Computed values

## polar Pca2₁ phase of ZrO2 with 6.25 cat.% Y and H on 3.12% of anion sites, no applied stress, Zr30Y2O62H2 quasirandom supercell (one configuration), homogeneous reversal via polar-spacer layer interchange
PBEsol results
remark: not checked against measurements
energy of the reversed state relative to the start, with the dopants left in place: 22.9 meV per formula unit
spontaneous polarization (half the charge switched along c): 51.3 μC/cm²

## reaction (CH3)2NNH2* → N(CH3)2* + NH2* on Ru(0001) precovered with 1.9 (MeCp) per nm², surface cell area 1.59 nm²
rev-vdW-DF2 results
N-N distance in the transition state (breaking bond): 1.85 Å
magnitude of the transition state's imaginary frequency (rigid slab): 414 cm-1
net Bader charge on the adsorbate in the transition state: -0.12 e
zero-point correction to the forward barrier: -0.09 eV

## reaction (Cp)* → cyclo[CCHCHCHCH]* + H* on Ir(111) precovered with 3.9 N per nm², surface cell area 1.03 nm²
rev-vdW-DF2 results
remark: this method missed its lab check on clean surfaces' barriers
activation barrier from the adsorbed reactant: 1.19 eV
reverse activation barrier from the separately adsorbed products: 0.56 eV
energy of the transition state less that on the clean surface, both relative to the gas: 0.47 eV

## the aqueous cleavage of the Si-O bond of SiF3-OSn(OH)3 (a cluster model of a silicate of Sn) by F⁻, 3 further explicit waters, etchant at 1 mol/L, associative path
ωB97M-V/SMD//B3LYP-D4 results
remark: this method missed its lab check; the change with temperature is unreliable; the metal has fewer neighbors than in many solids, so may react far more easily than its film; the metal may hold too few waters; forms with a further bridge, which can be much lower, were left out
Gibbs energy barrier at 80 °C (largest rise from the reactants or any minimum reached first): 30.4 kJ/mol
log10 of the Eyring rate per bond in s⁻¹ (80 °C, 1 mol/L of etchant): 8.4

## a-SiO2 with 4.1 surface OH sites per nm², band of the O-H stretch of OH bonded to Hf (the lower in wavenumber of 2 such; one mode per cell) at the reacting site after the step O-H* + O-Hf(OH)3* → (O)2Hf(OH)2* + H2O (earlier: HfCl4 binds at O-H and loses Cl as HCl, then H2O replaces the grafted group's Cl with OH, releasing HCl (three times)), cell area 1.5 nm²
rev-vdW-DF2 results
remark: not checked against measurements; one small patch, and a learned potential made the glass; the product may have lower forms
infrared intensity (per cell, field normal to the surface): 6.8 km/mol

## amorphous In-Zn oxide (In:Zn = 1:3), In atom (neighbours O at 2.01, 2.02, 2.09 and 2.16 Å; nearest metal Zn at 2.98 Å; 2.45 Å from the defect) at an O vacancy (charge +2; the missing O was bonded to 2 In and 2 Zn; nearest metals In at 2.4 Å, In at 2.5 Å, Zn at 2.5 Å, Zn at 2.9 Å and Zn at 2.9 Å)
r²SCAN ΔSCF results
remark: not checked against measurements; a learned potential made the glass; without the cell's charged background, about 0.2 eV higher per unit of positive charge
core-level In 3d binding-energy shift (relative to its element's mean in the defect-free film): 0.13 eV

## yttrium aluminum nitride YAl3N4 in Cm, substitutional rhenium impurity at the yttrium site (ReY), atomically ordered alloy
r²SCAN results
remark: this charge state isn't settled
Bader charge of the Re atom (defect charge 0): 1.18 e
Bader charge of the Re atom (defect charge -2): 0.21 e

## InAl3As4 in P-43m, K on Al's site, an ordered alloy
DD-RSH-CAM results
zero phonon line (electron capture at charge -1): 1.12 eV
relaxation energy (electron capture at charge -1): 0.21 eV
mean phonon energy (electron capture at charge -1): 32 meV
lower bound on the Huang Rhys factor (electron capture at charge -1): 6.7
classical barrier to nonradiative capture (electron capture at charge -1): 0.97 eV
emission peak if radiative (electron capture at charge -1): 0.91 eV

## a-InGaZnO (In:Ga:Zn = 3:2:1), O atom (neighbours Ga at 1.86 Å (which has 4 O), In at 2.14 Å (5 O), In at 2.17 Å (5 O); 2.06 Å from the defect) at an O vacancy (charge +2; the missing O was bonded to 3 In; nearest metals In at 2.0 Å, In at 2.3 Å, In at 2.4 Å, Ga at 3.1 Å and Ga at 3.4 Å)
r²SCAN results
remark: such values missed their lab check; a learned potential made the glass; the sign means little, as η is near 1
quadrupole coupling C_Q of ¹⁷O: -3.78 MHz
field-gradient asymmetry η: 0.94

## rutile TiO2 in P42/mnm, Pd on Ti's site, net spin 0 μB at charge 0 and 1 μB at charge -1
HSE06 results
remark: depends on the cell's size; such values missed their lab check
relaxation energy (charge 0, from the geometry of charge -1): 1.00 eV
Huang Rhys factor (charge 0, from the geometry of charge -1): 20
effective phonon energy (charge 0, along the 0/-1 configuration coordinate): 44 meV
relaxation energy (charge -1, from the geometry of charge 0): 0.95 eV
Huang Rhys factor (charge -1, from the geometry of charge 0): 19
effective phonon energy (charge -1, along the 0/-1 configuration coordinate): 43 meV

## molybdenum phosphide MoP in P-6m2, Fe_i migration
r²SCAN results
Bader charge of Fe (at the transition state): 0.23 e
magnetic moment of Fe (at the transition state): 1.53 μB
relaxation volume (at the transition state): 15.1 Å³
shortest Fe-Mo distance (at the transition state): 2.20 Å
shortest Fe-P distance (at the transition state): 2.39 Å

## fluorinated monoclinic HfO2(-111) with a surface F density of 18.3 × 10¹⁴ cm⁻², surface Hf atom (bonded to 3 O and 4 F, and to Cl of the adsorbate; 2.0 Å below the adsorbate-free surface's top heavy atom) beside intact adsorbed ZrCl4, 0.76 nm⁻² coverage
HSE06 ΔSCF on r²SCAN+rVV10 geometries results
remark: its lab check passed, but had no case like this; the surface is metastable, as it has a lower form; partly dissociated, with a bond stretched by over 18%; its calibration, in a metal, may not carry over; less sure, as electrons probably drifted into a level that the hole pulls down; less sure for a transition metal in a compound
core-level Hf 4f7/2 binding energy (from the vacuum level of the adsorbate-free surface, calibrated to one measured line): 24.95 eV

## gallium nitride GaN in P63mc, nitrogen recoil atom, B4 (wurtzite) structure, knock-on atom with 4 bonds to Ga, 192-atom box at 0 K, knock-on direction [-1 0.57 0.43 0.55], 33° from aiming at a first neighbour, Ga atom at forward distance 1.6 Å and lateral offset 1.1 Å
r²SCAN molecular dynamics results
remark: not checked against measurements
threshold displacement energy (for any lasting damage): 16.4 eV
threshold displacement energy (for a Frenkel pair, not necessarily of the struck atom): 16.4 eV

## α-Al2O3 in R-3c, Pt on Al's site
DD-RSH-CAM results
distance from the Pt atom to its nearest neighbour, Al (charge -5): 2.25 Å
displacement of the Pt atom from the lattice site (charge -5): 1.13 Å

## rutile TiO2 with 1 Mg for Ti and 1 W for Ti in 16 formula units, lowest arrangement found, stress-free, space group Fmm2, the ideal rutile cell's axes a ≤ b
LDA results
remark: the same calculation in r2SCAN+rVV10 missed its lab check; functionals disagree on how polar it is; undoped rutile TiO2 comes out much too soft
soft-mode frequency along a: 66 cm-1
soft-mode frequency along b: 66 cm-1
soft-mode frequency along c: 74 cm-1
soft-mode share of the ionic permittivity along a: 0.11
soft-mode share of the ionic permittivity along b: 0.11
soft-mode share of the ionic permittivity along c: 0.31

## perovskite KTaO3 with 4 Na for K in 8 formula units, one quasi-random cell, stress-free, space group Pmmm
LDA results
remark: not checked against measurements; functionals give different space groups
computed band gap: 2.22 eV